An oxygen vacancy neighboring nitrogen substituting for oxygen (V_{O}–N_{O}) in monoclinic InGaZnO4 (P2/m) (ordered cation sublattice, sites O(2 Ga + 2 Zn, d̄ = 2.03 Å) and O(3 In + 1 Zn, d̄ = 2.12 Å), M = 1 μB at q = +2 and 0 μB at q = +1, metastable state for q = +1) was studied in HISS (remark: the pair isn't bound at some charges; such values missed their lab check), where its vertical emission energy if radiative (electron capture at charge +2) equals 0.70 eV, its vertical photoionization energy (electron release from charge +1) equals 3.15 eV, its vertical emission energy if radiative (hole capture at charge +1) equals 0.90 eV and its vertical photoionization energy (hole release from charge +2) equals 3.34 eV.

SiHOC(CH3)(CHC(CH3)(O)) adsorbed on Si-terminated MnP-type RhSi(011) (axes b < a < c) was studied in rev-vdW-DF2 (remark: this method missed its lab check), where its formation energy (against CH4(g), H2O(g), SiH4(g) and H2(g)) equals 2.08 eV.

an adlayer of NO on Si-terminated ZrSi2(021) (axes c < a < b) (0.92 nm² cell) was studied in rev-vdW-DF2 (remark: lies above a mixture of thinner and denser layers in rev-vdW-DF2), where its work function (3.3 per nm²) equals 4.75 eV and its mean Bader charge per adsorbate (3.3 per nm²) equals -2.23 e.

H interstitial in amorphous In-Ga-Zn-O (In:Ga:Zn = 3:1:2) (H sitting 1.74 Å from the In it is bonded to, first O neighbour of H at 2.53 Å, defect in the -1 charge state) was studied in DFT (r2SCAN) (remark: a learned potential made the glass; this method's wavenumbers just missed their lab check), where its highest harmonic wavenumber of H equals 1682 cm-1 and its Bader charge of H equals -0.37 e.

Within DFT (r2SCAN), trigonal SiO2 (P3121) (α-quartz phase, tensile loading in the [2-1-13] direction, remaining stresses relaxed to zero) (remark: the indices depend on the axes' setting, which may be turned 180° about c from the usual one) is found to have a strain energy (at 31.2% tensile strain) of 522.0 meV/atom and a strain energy (at 31.9% tensile strain) of 542.4 meV/atom.

Within ωB97M-V//ωB97X-D3(BJ), gaseous Mo(cod)(CO)4 (name: tetracarbonyl(1,5-cyclooctadiene)molybdenum) is found to have a C 2p share of the extra electron's orbital in the relaxed anion of 59 %, a O 2p share of the extra electron's orbital in the relaxed anion of 20 %, a Mo 4d share of the extra electron's orbital in the relaxed anion of 8 %, a C 2s share of the extra electron's orbital in the relaxed anion of 5 %, a share of the extra electron's orbital in the relaxed anion that lies outside the free atoms' occupied shells of 6 % and a root-mean-square radius of the extra electron's orbital in the relaxed anion of 2.3 Å.

Within DD-PBE0 on HSE06 geometries, carbon substituting for oxygen (C_{O}) in ferroelectric orthorhombic HfO2 (charge +3, spin 1/2, on the O site with 4 Hf at a mean 2.18 Å, about C1 symmetry, nucleus: Hf with 6 O at 2.05 to 2.18 Å and 1 C at 2.35 Å, 2.35 Å from the atom with the most spin) (remark: the electron may be partly the host's own; the isotropic part lacks core polarization) is found to have an isotropic ¹⁷⁷Hf hyperfine coupling a of 5.42 MHz and an axial ¹⁷⁷Hf hyperfine coupling b (A∥ = a + 2b) of 4.30 MHz.

gaseous In(OiPr) (name: isopropoxoindium) was studied in ωB97M-V//ωB97X-D3(BJ) (remark: not checked against measurements), where its vertical ionization energy equals 8.54 eV, its adiabatic ionization energy equals 8.18 eV, its adiabatic electron affinity equals 0.18 eV and its anion vertical detachment energy equals 0.24 eV.

Within PBEsol ΔSCF on HSE06 geometries, an O atom (bonded to 2 Si at 1.61 to 1.65 Å with an angle of 152°; 4.2 Å from the defect's centre; 0.9 Å into the amorphous SiO2 from the interface) at interstitial H (charge -1; 0.6 Å into the amorphous SiO2 from the interface) in a stack of SiO2 on Si(111) (remark: atoms' shifts narrowly missed their lab check; one small model of the interface; a lower structure may be missing) is found to have a core-level O 1s binding-energy shift (relative to the mean line inside the amorphous SiO2 without the defect) of -1.33 eV, an initial-state part of the O 1s shift (relative to the mean line inside the amorphous SiO2 without the defect) of -0.28 eV and a final-state (screening) part of the O 1s shift (relative to the mean line inside the amorphous SiO2 without the defect) of -1.05 eV.

SiGe (F-43m) with Sn on 3.7% of the Si sites (8.7×10²⁰ cm⁻³) (ordered alloy, periodic array of neutral dopants, at the undoped r2SCAN lattice, no spin-orbit coupling) was studied in DFT (r2SCAN) (remark: not checked against measurements), where its energy of the conduction valley at L relative to the band edge (undoped host) equals 0.421 eV and its change on doping in the energy of the conduction valley at L relative to the band edge equals 0.011 eV.

Within r²SCAN-D4//ωB97X-D3(BJ), the gas-phase ion-pair formation e⁻ + Zn(OSiMe3) → Zn⁺ + OSiMe3⁻ + e⁻ (remark: not checked against measurements) is found to have a thermochemical threshold energy at 0 K of 8.71 eV.

Within ωB97M-V//r²SCAN+rVV10, the ligand transfer F* + SiCl3(CH3) → Cl* + SiFCl2(CH3), which hands Cl to the added Al atom (originally bonded to 5 F) on α-AlF3(01-12) with one added AlF3 unit (1.92 nm² cell) (remark: r2SCAN+rVV10 missed its lab check on barriers; a lower path may exist; the barrier may be largely the molecule's release from another site) is found to have an activation barrier (from the adsorbed state) of 1.60 eV, a transition-state energy (relative to the separated reactants) of 0.80 eV, a reverse barrier (from the adsorbed products) of 2.13 eV and an overall barrier (largest rise from any state to a later one, desorption included) of 1.60 eV.

Within rev-vdW-DF2//r²SCAN+rVV10, the reaction Ni* + F* + HCl(g) → NiCl* + HF(g) at a top Ni atom (originally bonded to 5 F) on NiF2(110) (cell area 1.20 nm²) (remark: not checked against measurements; a state may be metastable; its electronic state is in doubt) is found to have a reaction energy of the ligand's uptake of -0.16 eV.

Within DFT (r2SCAN), P42/nmc-phase ZrO2 whose cation sites are 3.12% Ca and whose O sites are 1.56% vacant, the vacancies compensating the dopant (epitaxially strained to the (111) plane of the polar phase at -1% biaxial strain, in its own lowest-energy orientation, single Zr31CaO63 SQS) (remark: not checked against measurements) is found to have a mean optical permittivity of 5.01.

gaseous GeH3Cl (name: chlorogermane) was studied in ωB97X-D3(BJ), where its zero-point energy equals 0.680 eV, its lowest harmonic wavenumber equals 437 cm-1 and its highest harmonic wavenumber equals 2220 cm-1.

The reaction La(OCH3)* + 2 F* → La vacancy + LaF2(OCH3)(g) at a top La atom (originally bonded to 9 F) on LaF3(0001) (cell area 1.33 nm²) was studied in RPBE//r²SCAN+rVV10 (remark: not checked against measurements), where its desorption energy of the etch product equals 2.91 eV.

Within RPBE on rescaled rev-vdW-DF2 geometries, one arsenic atom replacing aluminum in the uppermost plane of the aluminum-terminated (001) face of theta-CuAl2 (remark: the same calculation in rev-vdW-DF2 missed its lab check on pure metals) is found to have a substitution energy (As taken from gaseous AsH3 minus 3/2 H2, Al returned to solid Al) of -0.64 eV and a segregation energy (from the like site 4.7 Å deep, negative if this site is favored) of -0.86 eV.

one Pd adatom on free-standing graphene with a H-saturated four-atom hole (one C and its three neighbours removed), one H per each of 6 edge atoms was studied in HSE06+rVV10 on r²SCAN+rVV10 geometries (remark: not checked against measurements; leaving the opening costs more), where its barrier to pass through the sheet from where it lands equals 0.54 eV.

Within r²SCAN ΔSCF on r²SCAN+rVV10 geometries, a C atom (bonded to 2 O and C, and to Mo of the surface) of intact adsorbed CF3COOH on bare (110)-oriented molybdenum surface (surface concentration Γ = 0.89 nm⁻²) (remark: its lab check passed, but had no case like this) is found to have a core-level C 1s binding energy (from the Fermi level, calibrated to one measured line) of 286.65 eV.

a shorted MIM capacitor with a wurtzite AlN(0001) dielectric and Pt(111) electrodes (10 cation planes thick, fcc Pt strained to fit the film, abrupt single-domain model, at the interface that the polarization points away from) was studied in r²SCAN+rVV10 (remark: not checked against measurements; an electrode reconstructed), where its areal density of contacts from the film's N to the electrode's Pt equals 12.0 per nm², its shortest length of contacts from the film's N to the electrode's Pt equals 2.16 Å, its mean length of contacts from the film's N to the electrode's Pt equals 2.16 Å, its areal density of contacts from the film's Al to the electrode's Pt equals 28.0 per nm², its shortest length of contacts from the film's Al to the electrode's Pt equals 2.79 Å and its mean length of contacts from the film's Al to the electrode's Pt equals 3.00 Å.

cubic Rh (Fm-3m) (stretched equally in all directions within (110), thickness unconstrained) was studied in DFT (r2SCAN) (remark: run without spin, though a magnetic state lies lower at the highest stress; past the first instability in r2SCAN), where its volume change (at 10% biaxial strain) equals 15.7 %, its volume change (at 12% biaxial strain) equals 19.0 %, its volume change (at 14% biaxial strain) equals 22.1 %, its volume change (at 16% biaxial strain) equals 25.1 % and its volume change (at 18% biaxial strain) equals 27.8 %.

gaseous CF3CH2OCF2CHF2⁻ (doublet, in loosely held pieces, anion of: 1,1,2,2-tetrafluoroethyl 2,2,2-trifluoroethyl ether) was studied in ωB97X-D3(BJ), where its zero-point energy equals 2.044 eV.

the third transition state in the aqueous cleavage of the Si-O bond of Si(OSiH3)2(OH)-OSiH3 (a cluster model of SiO2) by HF with H3PO4 (3 further explicit waters, etchant at 1 mol/L, its parts already together, associative path; at this point: Si-O breaks) was studied in ωB97M-V/SMD//B3LYP-D4, where its Si-O Wiberg bond order (bond to the leaving group) equals 0.20, its intrinsic atomic orbital charge on the central Si equals 1.96 e and its intrinsic atomic orbital charge on the leaving O equals -0.86 e.

An O atom (neighbours Ga at 1.82 Å (which has 4 O), In at 2.11 Å (5 O), In at 2.23 Å (6 O)) in amorphous multicomponent oxide with In, Ga and Zn cations in a mole ratio of 2:1:1 (sample 1, generated by quenching, no defect introduced, smeared by 1 eV, energy axis anchored to the peak position measured for ZnO) was studied in LAK with a full core hole on r²SCAN geometries (remark: such values missed their lab check; a learned potential made the glass), where its onset of the O K-edge absorption (where the cross-section reaches 0.25 Mb) equals 531.81 eV, its centroid of the O K-edge absorption (over 528 to 548 eV) equals 538.33 eV, its peak energy of the O K-edge absorption (1st of 2 peaks) equals 534.0 eV and its peak energy of the O K-edge absorption (2nd of 2 peaks) equals 536.7 eV.

Within DFT (PBEsol), Hf0.5Zr0.5O2:La (Pca2₁, 6.25% cation-site substitution, 1.56% of O sites vacant for charge balance) (-2% biaxially strained (001) film, disorder represented by a single Hf15Zr15La2O63 SQS, concerted polarization flip via Pbcm as the oxygens pass between cations from one side of their plane to the other) (remark: not checked against measurements) is found to have a switching barrier of 129.9 meV per formula unit, an energy of the reversed state relative to the start, with the dopants left in place of 4.0 meV per formula unit and a spontaneous polarization (half the charge switched along c) of 64.8 μC/cm².

Within PBEsol (partly with r²SCAN force constants) + T-matrix and Boltzmann transport, iodine at a substitutional site (I_{Si}) in Si (defects of charge +1 at 1×10²⁰ cm⁻³, 300 K, single-mode relaxation time approximation, no scattering by free electrons or holes) (remark: the same calculation in r2SCAN missed its lab check on dopants that give free carriers; rough, as its electronic state depends on the k-points) is found to have a phonon frequency (below which 50% of the heat is carried) of 1.4 THz and a phonon mean free path (below which 50% of the heat is carried) of 470 nm.

Within rev-vdW-DF2, the reaction CH2CH* → CH2* + CH* on Al/Ni-terminated NiAl(110) (remark: not checked against measurements) is found to have a reaction energy (each species adsorbed separately) of 0.54 eV.

Within DFT (r2SCAN), an O atom (bonded to 1 In and 3 Zn; 2.94 Å from the defect) at an O vacancy holding one H (charge -1; as H on metal; the missing O was bonded to 2 In and 2 Zn; nearest metals Zn at 1.8 Å, In at 2.0 Å, Zn at 2.3 Å, In at 2.7 Å and In at 3.7 Å) in amorphous In-Ga-Zn oxide (In:Ga:Zn = 5:1:6) (remark: such values missed their lab check; a learned potential made the glass; it may ionize in a larger cell; metals trap two of the electrons, and in HSE06 such forms are almost never as stable as charge +1) is found to have a quadrupole coupling C_Q of ¹⁷O of -2.02 MHz and a field-gradient asymmetry η of 0.80.

The cell's unreacted O-H bonds (14, held in place) around the step O-H* + MoF6 → O-MoF5* + HF on hydroxyl-covered (0001) face of alpha-Al2O3 with 15.3 bridged OH groups/nm² (simulation cell of 1.4 nm²) was studied in PBEsol Born charges (remark: not checked against measurements; the product may have lower forms; rough, from few k-points), where its summed infrared intensity of their stretches (after the step, field normal to the surface) equals 87 km/mol.

the removal of CF3 from gaseous Te(CF3)2 to leave Te(CF3) was studied in PBE0-D3(BJ)//ωB97X-D3(BJ) (remark: not checked against measurements), where its bond dissociation energy at 0 K equals 2.07 eV.

Co migration by the vacancy mechanism in Ti2CN (I41/amd) (an ordered alloy, on Ti's site, paired with a vacancy of Ti) was studied in DFT (r2SCAN), where its Bader charge of Co (in the lowest state) equals 0.87 e, its magnetic moment of Co (in the lowest state) equals 1.21 μB, its relaxation volume (in the lowest state) equals -3.3 Å³, its shortest Co-C distance (in the lowest state) equals 2.02 Å and its shortest Co-N distance (in the lowest state) equals 2.22 Å.

the gas-phase reaction GaH2(vinyl) → GaH3 + C2H2 was studied in PBE0-D3(BJ) (remark: not checked against measurements), where its reaction enthalpy at 298 K equals 191.5 kJ/mol and its reaction entropy at 298 K and 1 bar equals 121 J/(mol K).